DFT results

* ordered CuSe1.5S0.5 in Pm: DFT (r2SCAN) interband imaginary permittivity ε″ at 0.5 eV 17, interband imaginary permittivity ε″ at 0.75 eV 17, interband imaginary permittivity ε″ at 1 eV 11, interband imaginary permittivity ε″ at 1.25 eV 6.1, interband imaginary permittivity ε″ at 1.5 eV 4.2, interband imaginary permittivity ε″ at 2 eV 3.9
* AlAu4Ag2 in Cmmm: DFT (r2SCAN) interband imaginary permittivity ε″ at 0.5 eV 84, interband imaginary permittivity ε″ at 0.75 eV 53, interband imaginary permittivity ε″ at 1 eV 45, interband imaginary permittivity ε″ at 1.25 eV 34, interband imaginary permittivity ε″ at 1.5 eV 21, interband imaginary permittivity ε″ at 2 eV 12
* CuPd5Y2 in Pbam: DFT (r2SCAN) interband imaginary permittivity ε″ at 3 eV 20, interband imaginary permittivity ε″ at 5 eV 9.4
* Au2Fe3 in I4/mmm: DFT (r2SCAN) interband imaginary permittivity ε″ at 3 eV 12, interband imaginary permittivity ε″ at 5 eV 6.8
* Al10Ir2Ca in Cmcm: DFT (r2SCAN) interband imaginary permittivity ε″ at 0.5 eV 41, interband imaginary permittivity ε″ at 0.75 eV 33, interband imaginary permittivity ε″ at 1 eV 36, interband imaginary permittivity ε″ at 1.25 eV 35, interband imaginary permittivity ε″ at 1.5 eV 32, interband imaginary permittivity ε″ at 2 eV 36
* PdRh4Ru2 in R-3m: DFT (r2SCAN) interband imaginary permittivity ε″ at 3 eV 17, interband imaginary permittivity ε″ at 5 eV 4.0
* Ag3NpF8 in I4/mmm: r2SCAN+U interband imaginary permittivity ε″ at 0.5 eV 5.5, interband imaginary permittivity ε″ at 0.75 eV 1.6, interband imaginary permittivity ε″ at 1 eV 0.05, interband imaginary permittivity ε″ at 1.25 eV 0.22, interband imaginary permittivity ε″ at 1.5 eV 0.07, interband imaginary permittivity ε″ at 2 eV 0.07
* NbRh6Ga5 in Immm: DFT (r2SCAN) interband imaginary permittivity ε″ at 0.5 eV 37, interband imaginary permittivity ε″ at 0.75 eV 28, interband imaginary permittivity ε″ at 1 eV 31, interband imaginary permittivity ε″ at 1.25 eV 24, interband imaginary permittivity ε″ at 1.5 eV 20, interband imaginary permittivity ε″ at 2 eV 22
* RuMn2Si in F-43m: DFT (r2SCAN) interband imaginary permittivity ε″ at 0.5 eV 51, interband imaginary permittivity ε″ at 0.75 eV 44, interband imaginary permittivity ε″ at 1 eV 31, interband imaginary permittivity ε″ at 1.25 eV 35, interband imaginary permittivity ε″ at 1.5 eV 24, interband imaginary permittivity ε″ at 2 eV 22
* Ga8Pt2Rh in C2/m: DFT (r2SCAN) interband imaginary permittivity ε″ at 3 eV 18, interband imaginary permittivity ε″ at 5 eV 9.3
* La4CuIn in C2/c: DFT (r2SCAN) interband imaginary permittivity ε″ at 3 eV 7.4, interband imaginary permittivity ε″ at 5 eV 5.1
* ordered Sr0.5Ca0.5MgSn in P3m1: DFT (r2SCAN) interband imaginary permittivity ε″ at 0.5 eV 0.68, interband imaginary permittivity ε″ at 0.75 eV 0.41, interband imaginary permittivity ε″ at 1 eV 0.78, interband imaginary permittivity ε″ at 1.25 eV 6.4, interband imaginary permittivity ε″ at 1.5 eV 11, interband imaginary permittivity ε″ at 2 eV 39
* Mg3Rh3Sb in R-3m: DFT (r2SCAN) interband imaginary permittivity ε″ at 0.5 eV 34, interband imaginary permittivity ε″ at 0.75 eV 30, interband imaginary permittivity ε″ at 1 eV 28, interband imaginary permittivity ε″ at 1.25 eV 38, interband imaginary permittivity ε″ at 1.5 eV 25, interband imaginary permittivity ε″ at 2 eV 22
* ZnNi2Zr2 in P4/mbm: DFT (r2SCAN) interband imaginary permittivity ε″ at 0.5 eV 76, interband imaginary permittivity ε″ at 0.75 eV 56, interband imaginary permittivity ε″ at 1 eV 42, interband imaginary permittivity ε″ at 1.25 eV 31, interband imaginary permittivity ε″ at 1.5 eV 25, interband imaginary permittivity ε″ at 2 eV 19
* TiPo in P6_3/mmc: DFT (r2SCAN) interband imaginary permittivity ε″ at 3 eV 7.7, interband imaginary permittivity ε″ at 5 eV 13
* AlFeIr2 in P4/mmm: DFT (r2SCAN) interband imaginary permittivity ε″ at 0.5 eV 8.3, interband imaginary permittivity ε″ at 0.75 eV 14, interband imaginary permittivity ε″ at 1 eV 19, interband imaginary permittivity ε″ at 1.25 eV 20, interband imaginary permittivity ε″ at 1.5 eV 19, interband imaginary permittivity ε″ at 2 eV 20
* In2Zn2Ba3Ge4 in P-3m1: DFT (r2SCAN) interband imaginary permittivity ε″ at 0.5 eV 7.2, interband imaginary permittivity ε″ at 0.75 eV 7.5, interband imaginary permittivity ε″ at 1 eV 8.4, interband imaginary permittivity ε″ at 1.25 eV 16, interband imaginary permittivity ε″ at 1.5 eV 25, interband imaginary permittivity ε″ at 2 eV 15
* Ti4CuN3 in P6_3/mmc: DFT (r2SCAN) interband imaginary permittivity ε″ at 0.5 eV 68, interband imaginary permittivity ε″ at 0.75 eV 66, interband imaginary permittivity ε″ at 1 eV 54, interband imaginary permittivity ε″ at 1.25 eV 33, interband imaginary permittivity ε″ at 1.5 eV 21, interband imaginary permittivity ε″ at 2 eV 24
* Pt6MnSc in P4/mmm: DFT (r2SCAN) interband imaginary permittivity ε″ at 3 eV 24, interband imaginary permittivity ε″ at 5 eV 7.5
* AlIn2Ba in Cmcm: DFT (r2SCAN) interband imaginary permittivity ε″ at 3 eV 17, interband imaginary permittivity ε″ at 5 eV 3.7
* Ti10BSb6 in P-31m: DFT (r2SCAN) interband imaginary permittivity ε″ at 0.5 eV 61, interband imaginary permittivity ε″ at 0.75 eV 44, interband imaginary permittivity ε″ at 1 eV 34, interband imaginary permittivity ε″ at 1.25 eV 28, interband imaginary permittivity ε″ at 1.5 eV 22, interband imaginary permittivity ε″ at 2 eV 18
* Y4O in Pm-3m: DFT (r2SCAN) interband imaginary permittivity ε″ at 0.5 eV 43, interband imaginary permittivity ε″ at 0.75 eV 35, interband imaginary permittivity ε″ at 1 eV 31, interband imaginary permittivity ε″ at 1.25 eV 26, interband imaginary permittivity ε″ at 1.5 eV 17, interband imaginary permittivity ε″ at 2 eV 14
* CuPtRh6 in C2/m: DFT (r2SCAN) interband imaginary permittivity ε″ at 3 eV 15, interband imaginary permittivity ε″ at 5 eV 4.1
* Zr2CaH7 in I4mm: DFT (r2SCAN) interband imaginary permittivity ε″ at 3 eV 7.5, interband imaginary permittivity ε″ at 5 eV 4.9
* AuAg2PdMg4 in R-3m: DFT (r2SCAN) interband imaginary permittivity ε″ at 0.5 eV 74, interband imaginary permittivity ε″ at 0.75 eV 32, interband imaginary permittivity ε″ at 1 eV 19, interband imaginary permittivity ε″ at 1.25 eV 9.0, interband imaginary permittivity ε″ at 1.5 eV 8.7, interband imaginary permittivity ε″ at 2 eV 12
* SnPd2Y in P6_3/mmc: DFT (r2SCAN) interband imaginary permittivity ε″ at 3 eV 9.8, interband imaginary permittivity ε″ at 5 eV 9.7
* Ga2IrSr in R-3m: DFT (r2SCAN) interband imaginary permittivity ε″ at 0.5 eV 7.4, interband imaginary permittivity ε″ at 0.75 eV 20, interband imaginary permittivity ε″ at 1 eV 20, interband imaginary permittivity ε″ at 1.25 eV 32, interband imaginary permittivity ε″ at 1.5 eV 24, interband imaginary permittivity ε″ at 2 eV 11
* IrNiYb in Imma: DFT (r2SCAN) interband imaginary permittivity ε″ at 0.5 eV 105, interband imaginary permittivity ε″ at 0.75 eV 66, interband imaginary permittivity ε″ at 1 eV 52, interband imaginary permittivity ε″ at 1.25 eV 40, interband imaginary permittivity ε″ at 1.5 eV 35, interband imaginary permittivity ε″ at 2 eV 19
* AlSr2Si in Amm2: DFT (r2SCAN) interband imaginary permittivity ε″ at 0.5 eV 2.1, interband imaginary permittivity ε″ at 0.75 eV 5.5, interband imaginary permittivity ε″ at 1 eV 8.8, interband imaginary permittivity ε″ at 1.25 eV 12, interband imaginary permittivity ε″ at 1.5 eV 13, interband imaginary permittivity ε″ at 2 eV 14
* Pt12Pd3Ir in P4/mmm: DFT (r2SCAN) interband imaginary permittivity ε″ at 0.5 eV 188, interband imaginary permittivity ε″ at 0.75 eV 81, interband imaginary permittivity ε″ at 1 eV 53, interband imaginary permittivity ε″ at 1.25 eV 40, interband imaginary permittivity ε″ at 1.5 eV 31, interband imaginary permittivity ε″ at 2 eV 21
* Y2GaBi in Cmcm: r2SCAN+rVV10 interband imaginary permittivity ε″ at 3 eV 11, interband imaginary permittivity ε″ at 5 eV 11
* hexagonal ZrBaSe3: r2SCAN+rVV10 interband imaginary permittivity ε″ at 0.5 eV 4.9, interband imaginary permittivity ε″ at 0.75 eV 5.5, interband imaginary permittivity ε″ at 1 eV 13, interband imaginary permittivity ε″ at 1.25 eV 3.7, interband imaginary permittivity ε″ at 1.5 eV 2.0, interband imaginary permittivity ε″ at 2 eV 3.5